Simulation summary

Within r²SCAN+rVV10//rev-vdW-DF2, the decomposition of surface-bound BHBr to surface-bound BH and bromine adatom on Mo(110) (remark: not checked against measurements) is found to have an energy of reaction with all species adsorbed separately of -1.05 eV. the transfer of the cyclo[C(CHCH₃)CHCHCHCHCH] ligand from Ru(cyclo[C(CHCH₃)CHCHCHCHCH])(chd)* to the Ru(101̄1) surface, leaving Ru(chd)* (chd: 1,3-cyclohexadiene) was studied in optB88-vdW//rev-vdW-DF2 (remark: this method puts whole depositions too far uphill), where its energy of reaction with all species adsorbed separately equals -0.39 eV. Within HSE06-D3(BJ)//r²SCAN+rVV10, the reaction [C2H3O2]* + MoF6 → F* + [C2H3O2]MoF5 at a full inhibitor layer of acetic acid (bound by AcOH + OH* → C2H3O2* + H2O; 3.4 per nm²) on a-SiO₂ slab with 4.1 surface OH per nm² (surface cell area 1.45 nm²) (remark: not checked against measurements; one patch of a glass that a learned potential made; the slab has a lower form) is found to have an E(adsorbed products) − E(separated reactants) of -0.72 eV.